DFT results

1. hexagonal Ti2AlC(0001)/rock-salt MgO(100): r²SCAN+rVV10 with HSE06 band edges (remark: this method failed a lab check: a barrier's change between two metals on one substrate) electron Schottky barrier 2.32 eV, hole Schottky barrier 4.37 eV
2. single-layer ZrSe2 in contact with Ag(111): r²SCAN+rVV10 ideal work of separation (unrelaxed) 0.817 J/m², interlayer spacing at the contact 2.613 angstrom, contact work function 4.516 eV, vacuum level with the sheet relative to that without it 0.490 eV
3. hexagonal NbAu2(11-20)/stannite Ag2ZnSnS4(001): r²SCAN+rVV10 with HSE06 band edges (remark: this method failed a lab check: a barrier's change between two metals on one substrate) electron Schottky barrier 0.56 eV, hole Schottky barrier 0.76 eV
4. Nb contact to In2AsP(110): DFT (r2SCAN) interface energy E_int -0.42 J/m²
5. orthorhombic AlGaN2(010) [wurtzite (10-10)]/cubic CaTe(100): r²SCAN+rVV10 work of separation per unit area 0.70 J/m², minimum distance across the interface d_min 2.45 angstrom, interface dipole Δ 0.41 eV
6. YSi contact to Si(111), with segregated Sb: DFT (r2SCAN) interface energy E_int 0.83 J/m²
7. Ta3Mn on top of a-Al2O3: DFT (r2SCAN) (remark: a learned potential made the glass) vacuum work function of the separated metal slab 3.890 eV, work of separation W_sep without relaxation 2.812 J/m²
8. hexagonal TaSi2(0001)/trigonal CaCd2Sb2(0001): r²SCAN+rVV10 minimum distance across the interface d_min 2.58 angstrom, interface dipole Δ 0.19 eV
9. a-MgZrO3–4H-SiC interface: r²SCAN with hybrid band edges (remark: a learned potential made the glass) valence band offset (barrier for holes from the semiconductor into the insulator) 2.373 eV
10. a-Al0.8Mg0.2O1.4–Ge interface: dielectric-dependent PBE0 (remark: a learned potential made the glass; this method failed its lab check) calculated electronic band gap of the insulating layer 6.982 eV
11. monoclinic ZnWO4(010)/4H-CdBr2(0001) [4H polytype]: r²SCAN+rVV10 work of separation per unit area 0.27 J/m², minimum distance across the interface d_min 3.16 angstrom, interface dipole Δ 0.10 eV
12. vertical WS2/GaS heterostructure of monolayers: HSE06 with r²SCAN's spin-orbit shift calculated band gap Eg of the bottom layer 3.297 eV, calculated band gap Eg of the top layer 2.044 eV